crystal & case & functional & remark & E(pre-reaction complex) − E(empty glass) − E(free molecule) [eV] \\
\hline
hydrogenated amorphous silicon carbonitride (SiCN:H) with 39% H (modelled as Si36N22C28H54) & reaction Si-C + CH3OH → Si-OCH3 + H-C of one molecule with one Si-C bond, at one 1.92 Å bond picked for a low transition state, with the attacked Si bonded to 2 N and 2 C, and the leaving C to 1 H and 3 Si at angles of 93°, 102° and 146° to the bond & r²SCAN on r²SCAN+rVV10 geometries & not checked against measurements; the glass is a bond-switching model & -0.28 \\
OSG (SiCOH) with two methyl groups per three Si atoms (modeled as Si$_{27}$C$_{18}$O$_{45}$H$_{54}$) & reaction Si-CH3 + HF → Si-F + CH4 of one molecule with one Si-CH3 bond, single typical site: bond length 1.83 Å, Si under attack with 3 O and 1 C neighbors, departing C with 3 H and 1 Si neighbors and angles to the bond of 108°, 111° and 113° & r²SCAN on r²SCAN+rVV10 geometries & not checked against measurements; the glass is a bond-switching model & -0.30 \\